Calculated properties

In2GaAl3As6 (P31m, trigonal), Ge-for-Al substitution (Ge_{Al}), substituted fraction x = 1/9 / DFT-r2SCAN (remark: doubtful) / cell spin magnetic moment 0.498 μB / highest spin moment of any atom 0.063 μB
Cu2HgGeS3Te (Cm, monoclinic), (010) surface, 11.9 Å thick film / rev-vdW-DF2 / electron affinity χ 4.98 eV
TaMoIr2 (P4/mmm, tetragonal), neutral Ta vacancy (V_{Ta}), 32-atom simulation cell / DFT-r2SCAN / average outward movement of the atoms coordinating the defect site -0.058 angstrom / displacement d_max of the most displaced host atom 0.178 angstrom
Y4Au3Zn (P4/mmm, tetragonal), (110) surface, 12.6 Å thick film / DFT (LDA) (remark: doubtful: it includes the strain energy of another functional's geometry) / surface energy 1.20 J m⁻²
WNi8 (I4/mmm, tetragonal) / PET-OMat-S (machine-learned potential) / GH 92.77 GPa / Hill Young's modulus EH 243.2 GPa / elastic stiffness constant C11 367.5 GPa / elastic stiffness constant C12 96.53 GPa / elastic stiffness constant C13 177.1 GPa / elastic stiffness constant C33 289.2 GPa
TaPt4 (C2/m, monoclinic), neutral N at an interstitial site (N_{i}), 30-atom simulation cell / DFT (LDA) / DOS within ~0.4 eV of EF 0.851 states/eV per atom
Sc4Pd3Zn (P4/mmm, tetragonal), neutral Sc vacancy (V_{Sc}) (next to 8 Pd and 6 Sc), 32-atom supercell, referenced to the pure elements / DFT-PBEsol / defect formation energy 2.44 eV
K2MgC2O6 (R-3m, rhombohedral), neutral O vacancy (V_{O}), 44-atom simulation cell / DFT-HSE06 / theoretical width of the largest electronic gap close to EF 4.558 eV / theoretical occupied-unoccupied gap 4.558 eV
PtCoO2 (R-3m) / WC / DOS within ~0.4 eV of EF 0.248 states/eV per atom
Sr2MgAu3Al4 (P-4m2), neutral Sr interstitial, 30-atom cell, from the pure elements / r2SCAN+D3(BJ)-ATM / defect formation energy 2.76 eV
Sc2HfGa (P4/mmm, tetragonal), (110) surface, 9.0 Å thick film / r2SCAN+SOC / DOS within ~0.2 eV of EF 1.088 states/eV per atom
U2PN2 (P-3m1, trigonal), (10-11) surface, 11.6 Å thick film / DFT (LDA) (remark: doubtful) / work function φ 2.68 eV